First-principles data

Calculations on the point defect Te_Ge^{×} in GeTe2Y3 in #164 (24-atom supercell) with r2SCAN yield an average outward displacement of the defect's nearest neighbors of 0.170 Å and a largest displacement of a host atom of 0.172 Å. With r2SCAN, we obtain for the IrLi4O4 (101) surface in #87 (film 9.8 angstroms in thickness) (remark: not the ground state; doubtful: two programs disagree under PBEsol) a magnetic moment per atom of 0.33 μ_B/atom. With r2SCAN, we obtain for As2B5P2Sb in #160 a theoretical max. energy gap near E_F of 0.476 eV and a theoretical energy separation between the highest filled and lowest empty states of 0.476 eV. With r2SCAN+rVV10, we obtain for the point defect Ru_Pb (site 2 of 2) in red lead in #55 (substitution level 1/12) a substitutional energy of 2.55 eV. With r2SCAN, we obtain for Se substituting for P in a sheet of GeP (1 in 24) (remark: doubtful) a WF of 4.29 eV. Calculations on Co substituting for Ni (12-fold site) in TiNi5Si in P4/mmm (1 in 20) with optB86b-vdW (remark: doubtful: it includes the strain energy of another functional's geometry) yield a substitutional energy of -0.03 eV. With r2SCAN, we obtain for BaGe2Ru2 in #70 a V/N of 21.6 Å³ per atom. Calculations on the point defect Re_Sb (next to 6 Se) in Sb2Se2Te in #160 (x_Re = 12.5%) with r2SCAN+rVV10 yield a unit cell dimension a of 4.092 Å, a unit-cell parameter c of 28.93 Å, an average of the 6 shortest interatomic distances from the doping site of 2.573 Å and an atomic volume change ΔΩ/Ω_0 of -3.277 %. With PET-OMAD-S (machine-learned potential), we obtain for In3TiZr4 in #139 a Voigt–Reuss–Hill shear modulus of 44.53 GPa, a Young's modulus (Voigt–Reuss–Hill average) of 115.7 GPa, a C11 of 124.7 GPa, a C12 of 83.21 GPa, a C13 of 76.12 GPa and a C33 of 141.4 GPa. Calculations on CuI2O6 in P21 with PBEsol+D3(BJ) yield a largest local magnetic moment (spin contribution) of 0.582 μB. With PET-MAD-S 1.6 (machine-learned potential), we obtain for Mg9InGa2 in P4/mmm a Voigt–Reuss–Hill shear modulus of 25.94 GPa, a Young's modulus (Voigt–Reuss–Hill average) of 64.50 GPa, a C11 of 68.78 GPa, a C12 of 28.43 GPa, a C13 of 27.66 GPa and a C33 of 71.92 GPa. Calculations on ordered Hf2Pt2Al0.5In0.5Sb in #82 with r2SCAN yield a formation energy from the elements of -1.10 eV/atom.